First-principles data

| Crystal | Symmetry | System | Theory | Result |
|---|---|---|---|---|
| Ti₄CrWAl₄ | P4/m, #83 | - | OFR2 | density of states N(E) averaged over approximately EF ± 0.4 eV 0.697 states/eV per atom; spin polarization near the Fermi level -16.26 %; largest atomic spin magnetic moment 3.213 Bohr magnetons |
| ScGaGeTe | P2/m | 1 + 1 superlattice | SCAN | density of states N(E) averaged over approximately EF ± 0.4 eV 0.390 states/eV per atom |
| CoGe | Pnma, #62 | - | DFT-LDA | density of states N(E) averaged over approximately EF ± 0.4 eV 0.841 states/eV per atom |
| CdZn₂BiSb | P3m1, #156 | periodic 1/1 multilayer | r²SCAN-L | density of states N(E) averaged over approximately EF ± 0.4 eV 0.300 states/eV per atom |
| Zr₄CuP | P4/mcc, #124 | - | MS-B86bl | density of states N(E) averaged over approximately EF ± 0.4 eV 0.892 states/eV per atom |
| TaNbGaC | Pc, #7 | periodic 2/2 multilayer | r²SCAN | density of states N(E) averaged over approximately EF ± 0.4 eV 0.325 states/eV per atom |
| Nb₅RuSi₂ | P4̄m2, #115 | - | GGA-PBEsol | density of states N(E) averaged over approximately EF ± 0.4 eV 0.527 states/eV per atom; Voigt–Reuss–Hill shear modulus 112.3 GPa; VRH Young's modulus 286.9 GPa; elastic constant C11 376.0 GPa; elastic constant C12 124.9 GPa; elastic constant C13 124.5 GPa |
| CoIrAl₂ | P4/mmm, #123 | periodic 1/1 multilayer | HSE | density of states N(E) averaged over approximately EF ± 0.4 eV 0.222 states/eV per atom; spin polarization near the Fermi level -0.94 %; largest atomic spin magnetic moment 1.162 Bohr magnetons |
| TiGaRuIr | P3m1 | 3 + 3 superlattice | r²SCAN | density of states N(E) averaged over approximately EF ± 0.4 eV 0.347 states/eV per atom |
| Mo₆AlPt | Pm3̄, #200 | periodic 1/1 multilayer | LAK | density of states N(E) averaged over approximately EF ± 0.4 eV 0.685 states/eV per atom |
| AuCu₃ | I4/mmm, #139 | - | BEEF-vdW | density of states N(E) averaged over approximately EF ± 0.4 eV 0.294 states/eV per atom |
| W₂IrPt | Pmm2, #25 | periodic 1/1 multilayer | WC | density of states N(E) averaged over approximately EF ± 0.4 eV 0.541 states/eV per atom |